Calculated properties

Se-doped GaAlAs$_2$ (P-4m2, 1.56% of As sites substituted, 3.4×10²⁰ cm⁻³), non-SOC calculation, ordered alloy host at its undoped r2SCAN lattice constants, periodic neutral impurity array
functional: TASK on r2SCAN geometries
remark: not checked against measurements
no. of mobile electrons per dopant atom: 1

3C-silicon carbide, vanadium replacing Si, 3C polytype, charge -1, spin 1, about Td symmetry, nucleus: C with 4 Si at 1.87 to 1.89 Å, 4.78 Å from the atom with the most spin, mean of 12 alike
functional: r2SCAN on HSE06 geometries
spin density integrated over the atom's Voronoi cell: 0.001 electrons

AlN (aluminum nitride), $\mathrm{Li_{Al}}$–$\mathrm{Be_{Al}}$ center, charge -1, spin 1, about C1 symmetry, nucleus: Al with 4 N at 1.87 to 1.91 Å, 4.64 Å from the atom with the most spin
functional: PBEsol on HSE06 geometries
remark: the isotropic part lacks core polarization
isotropic ²⁷Al HFCC: -9.39 MHz
b(²⁷Al) = (A$_∥$ − A$_{iso}$)/2: 0.39 MHz

La_Hf in the TiN(001)/m-HfO$_2$(010)/TiN(001) stack with 3.7 excess O per nm², in m-HfO$_2$, 8.4 Å from the outermost atomic plane of the electrode at interface 1, coordinated by 7 O, 9.4×10¹³ cm⁻²
functional: LAK
remark: one site in one model
q at E$_F$ of the electrode: -1 e
number of electrons the electrode gains from the defect, from Bader analysis: -0.42
Q$_{Bader}$(La): 2.17 e

gas-phase formation of Ti(PH2)I3 and HI from TiI4 and PH3 by protonolysis
functional: ωB97M-V//ωB97X-D3(BJ)
Eckart tunneling correction factor for the highest transition state at 100 °C: 1.3
Eckart tunneling correction factor for the highest transition state at 200 °C: 1.2
Eckart tunneling correction factor for the highest transition state at 300 °C: 1.1
Eckart tunneling correction factor for the highest transition state at 400 °C: 1.1

bare In$_2$O$_3$(111) in the bixbyite structure, band of the Hf-Cl stretch of Cl bonded to Hf (the lower in wavenumber of 2 such; one mode per cell) at the reacting site after the step HfCl4 → HfCl3* + Cl*, 1.8 nm² surface cell
functional: GGA-PBEsol
remark: such values missed their lab check in r2SCAN+rVV10; the product may have lower forms
harmonic wavenumber: 341 cm^-1

Si (silicon), $\mathrm{In_{Si}}$–$\mathrm{Ga_{Si}}$ center, total magnetic moment 0 μB for q = 0 and 1 μB for q = -1
functional: DD-r2SCAN
remark: such values missed their lab check
E$_{em}$ for electron capture at q = 0 (vertical, if radiative): 0.34 eV
E$_{abs}$ for electron photoemission to the conduction band from q = -1 (vertical): 0.74 eV
vertical emission energy for radiative hole capture at charge state -1: 0.41 eV
optical ionization energy (vertical) for hole detrapping from charge 0: 0.81 eV

Ge (germanium), $\mathrm{P_{Ge}}$–$\mathrm{C_{Ge}}$ center, at the measured lattice, charge -1, C3v symmetry, atom: the defect's C, with 3 Ge as neighbours
functional: r²SCAN
largest principal self-force constant with all other atoms frozen: 19.0 eV/Å²
self-force constant along the middle principal axis with the rest of the lattice frozen: 18.9 eV/Å²
on-site IFC (softest axis, other atoms fixed): 1.90 eV/Å²

dissociation of adsorbed CH into adsorbed C and H atoms on the Si/Ti-terminated Ti$_5$Si$_3$(0001) surface
functional: rev-vdW-DF2
remark: the program warned about an electronic state
C-H bond length in the transition state (breaking bond): 1.59 Å
abs(ν$_{imag}$) at the TS, rigid slab: 1014 cm^-1
total net Bader charge of the adsorbed species in the TS geometry: -1.85 e
zero-point vibrational energy correction to the forward reaction barrier: -0.08 eV

P-substituted β-Ga$_2$O$_3$ (C2/m, P on Ga sites, P/(P+Ga) = 8.33 at.%, 3.2×10²¹ cm⁻³), r2SCAN cell dimensions of the dopant-free crystal, periodic neutral dopants on 4-coordinate sites with O ligands, local point group m, spin-orbit effects excluded
functional: TASK on r2SCAN geometries
remark: not checked against measurements; another form is close in energy, and other methods may prefer it
ΔE$_C$ on doping, lowest sublevel of the split edge: -2.324 eV
fraction of conduction-band-edge spectral weight in the lowest of the split levels: 17 %
doping-induced shift of the second-lowest level of the split conduction band edge: 0.445 eV
unfolded spectral weight of the second-lowest component of the split conduction band minimum: 77 %

the reaction SiCl4* → SiCl3* + Cl* on Si-terminated tetragonal MoSi2(112) precovered with 8.1 Cl per nm², 1.24 nm² cell
functional: rev-vdW-DF2
remark: the layer has a lower arrangement that the search missed; the saddle has no imaginary mode on a rigid slab; the surface itself rearranges; the layer rearranges into a higher form than its reference, and a lower one may exist; may include a further rebuilding of the surface; the saddle is mainly another motion than the bond's breaking
Si-Cl bond length in the transition state (breaking bond): 3.39 Å
total net Bader charge of the adsorbed species in the TS geometry: -0.87 e
zero-point vibrational energy correction to the forward reaction barrier: -0.03 eV

Rh (rhodium) (Fm-3m), Mn impurity on the (111) surface, Mn dopant occupying a surface Rh lattice site in the middle of the terrace, one dopant per 8.0 Å step length, non-reconstructed (332) vicinal slab, 12.3 Å terraces, close-packed B-step with a triangular microfacet
functional: GGA-PBEsol
remark: converged only to about 0.04 eV
work function change relative to the clean surface: 0.06 eV